DFT results

compound	space group	system	theory	remark	result
MnCp2 adsorbed on α-cristobalite SiO2(101) with 4.9 single silanols per nm²	-	coverage 0.61 per nm², intact	r2SCAN+rVV10	this method missed its lab check	adsorption energy (negative if bound) -0.86 eV
the gas-phase dissociation ZnEt(iPr)⁺ → Zn(iPr) + C2H5⁺	-	-	ωB97M-V//ωB97X-D3(BJ)	not checked against measurements	dissociation energy at 0 K 2.87 eV
a-SiCN:H with 39 at.% H (modeled as Si₃₆N₂₂C₂₈H₅₄)	-	reaction Si-CH3 + HBr → Si-Br + CH4 of one molecule with one Si-CH3 bond, at one 1.87 Å bond picked for a low product, with the attacked Si bonded to 2 N and 2 C, and the leaving C to 3 H and 1 Si at angles of 110°, 111° and 113° to the bond	rev-vdW-DF2 on r2SCAN+rVV10 geometries	not checked against measurements; the glass is a bond-switching model	energy of the molecule beside the bond before it reacts (relative to the free gas and the empty glass) 0.27 eV
GaN	-	native N interstitial, net spin 2 μB at charge +1 and 1 μB at charge 0	HSE06 + one-dimensional multiphonon theory	from an extrapolated curve; depends on where the coupling is taken; such values missed their lab check badly, and real capture can be far faster	direct multiphonon capture cross-section at 300 K (hole capture at charge 0) 2.3e-18 cm²; direct multiphonon capture cross-section at 150 K (hole capture at charge 0) 8.2e-19 cm²; direct multiphonon capture cross-section at 450 K (hole capture at charge 0) 6.2e-18 cm²; direct multiphonon capture coefficient at 300 K (hole capture at charge 0) 2.3e-11 cm³/s; activation energy of the capture cross-section near 300 K (hole capture at charge 0) 0.06 eV
tetragonal (P42/nmc) HfO₂:Cr with Cr at a cation-site fraction of 12.5% and compensating V_O at an O-site fraction of 3.12%	-	stress-free, one quasi-random Hf28Cr4O62 cell	r2SCAN+rVV10	the tetragonal cell is distorted, and is tetragonal only on average	density 9.895 g/cm³; effective polar phonon frequency 280 cm-1
Pt₂Al₃	P3̄m1, trigonal	native Al interstitial, in an open site, not as a dumbbell, lowest such form found	r2SCAN + dilute-defect thermodynamics with r2SCAN vibrations	not checked against measurements	log10 of the equilibrium concentration per lattice site at 400 °C (stoichiometric crystal) -10.6; log10 of the equilibrium concentration per lattice site at 400 °C (0.2 at.% excess Al) -6.3; log10 of the equilibrium concentration per lattice site at 400 °C (0.2 at.% excess Pt) -16.1
amorphous Al2O3 with 7.2 OH per nm²	-	reaction [C6H6N]* + Mo(NtBu)2(NMe2)2 → NMe2* + [C6H6N]Mo(NtBu)2(NMe2) (Mo(NtBu)2(NMe2)2 = bis(tert-butylimido)bis(dimethylamido)molybdenum) at a full inhibitor layer of aniline (bound by aniline + OH* → C6H6N* + H2O; 4.5 per nm²), 1.11 nm² cell	rev-vdW-DF2//r2SCAN+rVV10	not checked against measurements; a surface atom is drawn up, over an unknown barrier; one patch of a glass that a learned potential made; the slab has a lower form	reaction energy (from the separated reactants to the separated products) 3.24 eV
HfZrO₄	Pc, monoclinic	C-for-O substitution complexed with the O vacancy, polar orthorhombic phase, Hf and Zr in alternate (001) planes, charge -1, spin 1/2, on the O site with 1 Hf and 2 Zr at a mean 2.11 Å and the O site with 2 Hf and 2 Zr at a mean 2.19 Å, about C1 symmetry, nucleus: Zr with 6 O at 2.11 to 2.23 Å, with the most spin	DFT-HSE06	this charge is never the stable one; the isotropic part is numerically unsure by about 3 MHz; the isotropic part lacks core polarization	isotropic ⁹¹Zr hyperfine coupling a -166 MHz
trisilylamine adsorbed on TiN(111), with a full layer of NH in the places of the next N	-	coverage 1.08 per nm², intact	vdW-DF2	not checked against measurements; an idealized termination	adsorption energy (negative if bound) -0.49 eV
one Ru atom on free-standing monolayer 1H-WSe2 with O in place of one Se of the upper face	-	where it lands from below	r2SCAN+rVV10	-	Bader charge of Ru 0.20 e; Hirshfeld moment of Ru 1.44 μB; net spin moment 2 μB; shortest Ru-Se distance 2.35 Å; shortest Ru-W distance 2.75 Å
gaseous SnMe3(tBu)	-	name: (tert-butyl)trimethyltin	ωB97M-V//ωB97X-D3(BJ)	-	C 2p share of the orbital emptied by vertical ionization 59 %; Sn 5p share of the orbital emptied by vertical ionization 18 %; H 1s share of the orbital emptied by vertical ionization 18 %; root-mean-square radius of the orbital emptied by vertical ionization 2.1 Å
*SiClCH₂CHCH₂ → *CH₂CHCH₂ + *SiCl on the Si-terminated (111) facet of CoSi₂	-	-	rev-vdW-DF2	-	C-Si distance in the transition state (breaking bond) 2.80 Å; magnitude of the transition state's imaginary frequency (rigid slab) 173 cm-1; net Bader charge on the adsorbate in the transition state -0.41 e; zero-point correction to the forward barrier -0.01 eV
gaseous RuMe2	-	name: dimethylruthenium	B2GP-PLYP-D3(BJ)//ωB97X-D3(BJ)	not checked against measurements; spin-contaminated	vertical electron affinity 0.42 eV
NbFCl₂⁺ + F dissociation pathway of isolated NbF₂Cl₂⁺	-	-	ωB97M-V//ωB97X-D3(BJ)	not checked against measurements	dissociation energy at 0 K 5.66 eV
second activated complex in the rupture of the Si–N bond of Si(NH₂)₂(OH)–NHSiH₃ (a cluster mimicking silicon nitride) by HF₂⁻ in aqueous medium	-	3 further explicit waters, etchant at 1 mol/L, associative path; at this point: H transfer	B3LYP-D4/C-PCM	-	Si-N distance (bond to the leaving group) 1.905 Å; magnitude of the imaginary frequency 699 cm-1
monoclinic Ga₂O₃	-	Gd-for-Ga substitution, on the 4i site with 6 O neighbours at a mean 2.00 Å	DFT-r2SCAN	-	distance from the Gd atom to its nearest neighbour, O (charge 0) 2.17 Å; displacement of the Gd atom from the lattice site (charge 0) 0.24 Å
polar o-phase (Pca21) HfO₂ (111) layer between two grounded Cu (111) contacts	-	6 cation planes thick, fcc Cu strained to fit the film, abrupt single-domain model, polarization counted from cubic fluorite	r2SCAN+rVV10	not checked against measurements	mean out-of-plane polar cation-anion offset in the bulk 0.17 Å
GeS₂ with an amorphous structure	-	reaction S-S + HF → S-F + H-S of one molecule with one S-S bond, at one 2.05 Å bond picked as typical, with the attacked S bonded to 1 S and 1 Ge, and the leaving S to 2 S at an angle of 107° to the bond	r2SCAN+rVV10	barely checked against measurements; a learned potential made the glass; other bonds change too; probably about 0.2 eV too low, to judge by coupled cluster on molecules; the highest of 2 saddles; a higher saddle may lie on the way	transition-state energy (relative to the free gas and the empty glass) 2.27 eV; activation barrier (from the molecule's lowest state beside the bond) 2.63 eV
the gas-phase reaction AlH2Et → AlH2 + Et	-	-	ωB97M(2)//PBE0-D3(BJ)	not checked against measurements	bond dissociation enthalpy at 298 K 325.3 kJ/mol
Mo(111) slab with a single B-for-Mo substitution at 5.2 Å depth	-	-	BEEF-vdW on rescaled rev-vdW-DF2 geometries	the same calculation in rev-vdW-DF2 missed its lab check on pure metals	substitution energy (B taken from gaseous BH3 minus 3/2 H2, Mo returned to solid Mo) 1.35 eV
AlMeCl2 adsorbed on hydroxylated monoclinic ZrO2(-111), with 4.5 bridging OH per nm²	-	coverage 0.75 per nm², intact	ωB97M-V//r2SCAN+rVV10	not checked against measurements; counts from the monomer, though the vapour can be largely dimers; a bond of the surface opens	adsorption energy (negative if bound) -3.42 eV
TiSi	Pnma, orthorhombic	0.2 at.% excess Ti	RPBE + dilute-defect thermodynamics	the same calculation in r2SCAN missed its lab check on diffusion in compounds; a lower path may exist	effective activation energy at 300 °C of diffusion by the Si antisite-vacancy pair, formation plus migration (along c) 12.24 eV; effective activation energy at 300 °C of diffusion by the Ti antisite-vacancy pair, formation plus migration (along c) 2.74 eV
amorphous In-Zn-O with In:Zn = 1:3	-	In atom (bonded to 5 O; to 6 O without the defect; 2.82 Å from the defect) at an O vacancy (charge 0; the missing O was bonded to 2 In and 2 Zn; nearest metals Zn at 1.6 Å, Zn at 1.8 Å, In at 1.9 Å, In at 2.8 Å and Zn at 2.9 Å)	HSE06 on r2SCAN geometries	such values missed their lab check, which had only other elements; a learned potential made the glass	quadrupole coupling C_Q of ¹¹⁵In -235 MHz
HfN	Fm3̄m, cubic	vacancy-mediated migration of Si, on N's site, paired with a vacancy of N, rich limits set by the pure elements or spontaneous vacancies, ignoring other compounds	PBEsol on r2SCAN geometries	the same calculation in r2SCAN missed its lab check; diffusion in real samples may be far faster	activation energy of diffusion with equilibrium vacancies (Hf-rich) 3.40 eV; activation energy of diffusion with equilibrium vacancies (N-rich) 5.29 eV